| formula | symmetry | system | method | remark | result |
|---|---|---|---|---|---|
| orthorhombic FeTaN<sub>4</sub> | P2<sub>1</sub>2<sub>1</sub>2 | - | GGA-PBEsol | - | N(E) within ~0.4 eV of E<sub>F</sub> 0.434 states/eV per atom |
| cubic InRu<sub>2</sub>Ta | Fm-3m | +4.5% shear strain between [110] and [001] | r²SCAN | - | average nearest-neighbor distance ⟨d<sub>NN</sub>⟩ 2.678 Å; shortest Ru nearest-neighbour distance 2.673 Å; first-shell Ru bond distance (max.) 2.809 Å |
| CuAl2PS2 | I-4m2 | - | HSE | - | V/N 19.2 Å^3/atom |
| Li2HgBr4 | Aem2 | - | mBEEF | doubtful: it includes the strain energy of another functional's geometry | configurational energy (I-42m ordering taken as zero) 15.43 meV atom⁻¹ |